First-principles data

| Compound | Symmetry | Case | experiment | Functional | Remark | Result |
|---|---|---|---|---|---|---|
| tetragonal Be<sub>2</sub>GeSiN<sub>4</sub> | #121 | (001)-oriented surface | - | r²SCAN | - | surface energy γ 2.73 J/m2 |
| calcite-type aluminum orthoborate | - | - | - | r²SCAN | - | modulus of rigidity (G) 153 GPa; Young's modulus 375 GPa |
| triclinic SbAs<sub>7</sub>Cl<sub>20</sub> | #1 | - | - | derived from the Bethe-Salpeter equation (on r2SCAN's bands) and from G0W0 with the Bethe-Salpeter equation (from r2SCAN) | - | ratio of the singlet–triplet gap ΔE<sub>ST</sub> to the singlet exciton energy E<sub>S</sub> 61 % |
| rhombohedral Sr<sub>2</sub>MgTeO<sub>6</sub> | #166 | - | - | r²SCAN | - | CB to CB+1 separation ΔE at the CBM k-point 0.93 eV; smallest separation ΔE<sub>min</sub> to the next band for near-edge hole states 0.03 eV; m<sub>h</sub>* along the lightest direction 1.91 m0; hole effective mass in the heaviest direction 4.38 m0; energy separation between the VBM and the opposite-spin valence band edge 0.00 eV; energy separation between the highest and second-highest valence bands at the VBM k-point 0.16 eV |
| Ca4Mn3O3(BO3)3(CO3) | P63 | - | - | r2SCAN+U | - | computed energy gap 1.80 eV |
| rhombohedral TlErSe<sub>2</sub> | #166 | - | - | HSE06 | 4f levels left out | computed lowest direct bandgap 2.54 eV; computed E<sub>g</sub>^SOC 1.49 eV |
| AgWO3 | Pm-3m | - | - | r2SCAN, from the optical spectrum | - | intraband plasma frequency 5.10 eV |
| Cs2TeSeS | Cc | - | - | r2SCAN+rVV10 | - | theoretical density 4.52 g/cm3; E<sub>compound</sub> − E<sub>competing</sub> phases 2 meV/atom; cohesive energy (E<sub>coh</sub>) 3.01 eV/atom |
| Ag2MgGeTe4 | R-3m | - | - | r2SCAN+rVV10 | - | V/N 25.0 Å3/atom |
| Mn4B6O13 | I-43m | element: O | - | r2SCAN, with a core hole | - | mean O 1s BE (with core hole) 530.76 eV; range of O 1s core-level binding energies across sites 0.53 eV |
| rhombohedral Ga<sub>4</sub>HfSe<sub>6</sub> | #166 | - | - | r2SCAN+D4 | - | theoretical density 5.59 g/cm3; E<sub>compound</sub> − E<sub>competing</sub> phases 2 meV/atom |
| orthorhombic CdTiN<sub>2</sub> | #33 | - | - | r²SCAN | - | ΔE<sub>f</sub> -0.87 eV/atom |
| monoclinic Al<sub>4</sub>SiO<sub>8</sub> | #12 | temperature: 300 | - | r²SCAN | - | κ<sub>L</sub> along the highest-κ direction at 300 K (r2SCAN, BTE) 41.38 W m-1 K-1; κ<sub>L</sub> (avg., isotopically pure, 300 K, r2SCAN-BTE) 27.80 W m-1 K-1; four-phonon contribution to the total scattering rate of heat-carrying phonons at 300 K (BTE, r2SCAN) 3.6 %; MFP below which phonons contribute 50% of κ<sub>lat</sub> at 300 K (r²SCAN, BTE) 50.3 nm; lattice contribution to the thermal conductivity along a at 300 K (Boltzmann transport, r2SCAN functional) 17.14 W m-1 K-1; lattice thermal conductivity along the b axis at 300 K (BTE, r2SCAN) 41.38 W m-1 K-1 |
| hexagonal LaGa<sub>2</sub> | #191 | - | - | phonons alone in r2SCAN, at 300 K | - | electron mean free path λ at 300 K (r2SCAN) 4.0 nm |
| SrAl2GeO6 | R-3 | - | - | HSE06 | - | computed lowest direct bandgap 6.30 eV |
| wurtzite beryllium oxide | - | - | band gap = 10.6 eV | HSE06 | - | computed energy gap 9.57 eV |